DFT results

Compound & System & Theory & Remark & Result \\
\hline
near-interface V_N–F defect in the Al$_2$O$_3$/Al$_{0.25}$Ga$_{0.75}$N(0001) stack & at a depth of 1.5 Å in Al$_{0.25}$Ga$_{0.75}$N, measured from interface 1 between its Ga face (0001) and Al$_2$O$_3$ & TASK & one site in one model; a metastable level in HSE06; the same calculation in HSE06 missed its lab check & trap energy E$_T$ − E$_V$ for the +2/+1 transition, with respect to the Al$_{0.25}$Ga$_{0.75}$N valence band 2.59 eV; trap energy E$_T$ − E$_V$ for the +1/0 transition, with respect to the Al$_{0.25}$Ga$_{0.75}$N valence band 1.82 eV \\
an Al vacancy near the interface of SiO2 on the polar faces of Al0.25Ga0.75N & 5.8 Å into the Al0.25Ga0.75N from interface 1, the metal face, (0001), of Al0.25Ga0.75N against SiO2, at a site bonded to 4 N & HSE06 & one site in one model; the defect moves or rebonds away from this site; not converged with the cell's size; an unsure charge correction; this method missed its lab check & trap energy E$_T$ − E$_V$ for the +4/+3 transition, with respect to the Al$_{0.25}$Ga$_{0.75}$N valence band 0.31 eV; CTL (+4/+3) depth below the Al$_{0.25}$Ga$_{0.75}$N CBM 3.41 eV; thermodynamic transition level ε(+4/+3) relative to the valence band maximum of amorphous SiO$_2$ 1.20 eV; conduction band minimum of amorphous SiO$_2$ minus the (+4/+3) charge transition level 6.27 eV; trap energy E$_T$ − E$_V$ for the +3/0 transition, with respect to the Al$_{0.25}$Ga$_{0.75}$N valence band 1.23 eV; CTL (+3/0) depth below the Al$_{0.25}$Ga$_{0.75}$N CBM 2.49 eV \\